Simulation summary

According to r2SCAN+rVV10, Dy4Sb3 (I-43d) has a colour CIELAB (L*) of 66, a colour CIELAB (a*) of 5, a colour CIELAB (b*) of -3 and a colour CIELAB (C*) of 6.
According to r2SCAN+rVV10, YTe2Se (No. 63) has a colour CIELAB (L*) of 80, a colour CIELAB (a*) of 7, a colour CIELAB (b*) of 21 and a colour CIELAB (C*) of 22.
According to r²SCAN, CaZn2Ga2 (No. 139) has a colour CIELAB (L*) of 76, a colour CIELAB (a*) of -5, a colour CIELAB (b*) of -4 and a colour CIELAB (C*) of 7.
According to r²SCAN, Rh2PdAl3 (P4/mmm) has a colour CIELAB (L*) of 75, a colour CIELAB (a*) of 1, a colour CIELAB (b*) of 12 and a colour CIELAB (C*) of 12.
At the r²SCAN level, Zn2Ga6Sn (No. 123) shows a colour CIELAB (L*) of 96, a colour CIELAB (a*) of 0.00, a colour CIELAB (b*) of 0.00 and a colour CIELAB (C*) of 0.00.
According to r²SCAN, Zr4AgAuN2 (No. 38) has a colour CIELAB (L*) of 79, a colour CIELAB (a*) of -1, a colour CIELAB (b*) of 9 and a colour CIELAB (C*) of 9.
According to r²SCAN, Ba2Ir2Zn3Ga (No. 8) has a colour CIELAB (L*) of 79, a colour CIELAB (a*) of 0.00, a colour CIELAB (b*) of 4 and a colour CIELAB (C*) of 4.
According to r²SCAN, beta-thorium disilicide has a colour CIELAB (L*) of 84, a colour CIELAB (a*) of 1, a colour CIELAB (b*) of 2 and a colour CIELAB (C*) of 2.